Calculations on the (10-10) surface of FeAl6Ge2 (P-62m) (11.7 Å film) with PET-OMat-S (machine-learned potential) yield a surface energy σ of 0.61 J/m². With HSE, we obtain for a (100)-oriented CoNiInSb surface (P21) (film thickness 14.6 Å) a near-Fermi-level density of states (DOS, window half-width ≈ 0.2 eV) of 0.354 states/eV per atom. With GGA-PBEsol, we obtain for SrSbO3 (C2/m) a volume of 14.3 Å³ per atom. Calculations on CsRb3Mg4P4 (I4mm) with TPSS (remark: doubtful: it includes the strain energy of another functional's geometry) yield a ΔH_mix relative to CsMgP (P4/nmm) and RbMgP (P4/nmm) of 2.840 meV per atom. Calculations on YWN3 (C2/m) with HSE12s yield a me* of 0.43 mₑ. With rVV10, we obtain for a sheet of AuF2 (Cmce) (1 layer) a near-Fermi-level density of states (DOS, window half-width ≈ 0.2 eV) of 0.697 states/eV per atom. With r²SCAN, we obtain for a (010)-oriented Ba2CaNbO6 surface (C2/m) (film thickness 5.9 Å) a mean nearest-neighbour (NN) spacing of 2.144 Å, a film thickness t from the outermost nuclear positions of 5.004 Å and a closest atom–atom distance of 1.858 Å. Calculations on Pt substituting for Al in Ti2AlN (P63/mmc) (5.56% Pt) with r²SCAN+SOC yield a near-Fermi-level density of states (DOS, window half-width ≈ 0.4 eV) of 0.435 states/eV per atom. With MACE-MPA-0 (machine-learned potential), we obtain for AcTlSe2 (R-3m) an incompressibility of 33 GPa. With GGA-PBEsol, we obtain for K3PtH5 (P4/mbm) a unit-cell edge length a of 7.292 Å and a unit-cell parameter c of 5.662 Å. With PET-OMat-S (machine-learned potential), we obtain for ZrPd4Al3 (R-3m) a C44 of 41.64 GPa, a ν_VRH of 0.367, a polycrystalline P-wave velocity of 4.946 km/s, a transverse sound velocity vt of the polycrystalline aggregate of 2.267 km/s and an elastic-constant Debye temperature TD of 303.1 K. With GGA-PBEsol, we obtain for a (10-10)-oriented Ti3Pd3Ge2Si surface (P-62m) (film thickness 11.3 Å) a work function of 3.80 eV. Calculations on P substituting for N (site 2 of 3) in Ti7C2N5 (C2/m) (20% P) with GGA-PBEsol yield a near-Fermi-level density of states (DOS, window half-width ≈ 0.4 eV) of 0.393 states/eV per atom. With HISS, we obtain for zinc-blende aluminum phosphide (F-43m) a calculated largest energy gap near the Fermi level of 2.628 eV and a calculated highest occupied to lowest unoccupied eigenvalue gap of 2.628 eV. Measurements on it find a band gap of 2.4 eV (cubic, 298 K). With r²SCAN, we obtain for Pt3AgAu (Cm) (remark: doubtful: it includes the strain energy of another functional's geometry) a ΔH_mix relative to Pt3Au2 (R-3m) and Pt3Ag2 (R-3m) of -11.02 meV per atom. Calculations on the (101) surface of FeRh3Al2 (P4/mmm) (8.4 Å film) with HSE yield a near-Fermi-level density of states (DOS, window half-width ≈ 0.2 eV) of 0.216 states/eV per atom, a spin polarisation of the electronic states near the Fermi level of -5.38 % and a largest on-site spin moment of 3.715 μB.